According to r2SCAN+U+rVV10, CsNaFe2Br8 (P-1) has a zz component of the Cs electric-field-gradient tensor in its principal axis system of 6.85 ×10²¹ V/m², a η of the EFG at Cs of 0.73, an absolute value of the nuclear quadrupole coupling constant of cesium of 0.569 MHz, a max. NQR freq. (Cs) of 0.115 MHz, a zz component of the Na electric-field-gradient tensor in its principal axis system of -0.26 ×10²¹ V/m² and a η of the EFG at Na of 0.11.
According to r2SCAN+U, K2PuF7 (C2/c) has a m(Pu) of 2.74 μB.
At the r2SCAN level, BaPd(IO3)4 (P1) shows a Pugh's ductility index (B/G) of 1.27, a speed of sound (longitudinal) of 2.99 km/s, a vt of 1.85 km/s, an average acoustic velocity of 2.04 km/s, a Debye temp. of 237 K and a minimum lattice thermal conductivity κ_min of 0.57 W m-1 K-1.
At the r2SCAN+rVV10 level, SrSn2Bi (P4/mmm) shows an average Bader charge of Sr of 1.31 e, an average Bader charge of Sn of -0.35 e and an average Bader charge of Bi of -0.61 e.
According to r2SCAN, Ti5MnRu6 (Immm) has a normalized volume derivative of the magnetic moment, (V/M)(dM/dV) of 0.54 and a K of 222 GPa.
At the r2SCAN level, ScCu2Au8 (C2/m) shows a small-sphere absorption in water over the 400–700 nm range of 18 μm²/μm³ and a small-sphere absorption in water over the 700–1350 nm range of 4.0 μm²/μm³.
At the r2SCAN+rVV10 level, BaHI (P4/nmm) shows a rate of change of the band gap with pressure of -92.1 meV/GPa, a calculated volume deformation potential of the band gap aV of 2.66 eV, a calculated change in the smallest direct energy gap per unit volumetric strain of 2.66 eV and a K of 28.9 GPa.
According to r2SCAN, BaEuAg2Se2F2 (P4mm) has an Ag 4d partial density of states at the Fermi level per eV per Ag atom of 0.001, a Ba 5d partial density of states at the Fermi level per eV per Ba atom of 0.001, a Eu 5d partial density of states at the Fermi level per eV per Eu atom of 0.005, a Eu 4f partial density of states at the Fermi level per eV per Eu atom of 1.15, a Se 4p partial density of states at the Fermi level per eV per Se atom of 0.004 and a F 2p partial density of states at the Fermi level per eV per F atom of 0.002.
At the r2SCAN level, Y3Rh8Cu (R3m) shows a hyperbolic bandwidth of 0.00 eV and an average interband ε₂ between 800 and 2500 nm of 59.
At the r2SCAN + SOC level, C16H10N2OS (P-1) shows a valence-band spin splitting of 0.00 meV, a valence-band spin-splitting coefficient α of 0.00 eV Å, a conduction-band spin splitting of 0.00 meV and a conduction-band spin-splitting coefficient α of 0.00 eV Å.
At the r2SCAN+U level, NiCO3 (Pnma) shows an electron occupation of the 3d subshell per nickel atom of 8.2, an occupied Ni 3d band center relative to the valence band maximum of -2.80 eV, an electron occupation of the 2p subshell per carbon atom of 1.4, an occupied C 2p band center relative to the valence band maximum of -6.83 eV, an electron occupation of the 2p subshell per oxygen atom of 4.8 and an occupied O 2p band center relative to the valence band maximum of -3.97 eV.
According to r2SCAN, ordered PdSn0.5Ge0.5 (Pmn21) has an electron occupation of the 4d subshell per palladium atom of 9.3, a normalized first moment of the occupied Pd 4d projected density of states about EF of -3.81 eV, an electron occupation of the 5s subshell per tin atom of 1.4, a normalized first moment of the occupied Sn 5s projected density of states about EF of -7.65 eV, an electron occupation of the 5p subshell per tin atom of 2.5 and a normalized first moment of the occupied Sn 5p projected density of states about EF of -3.64 eV.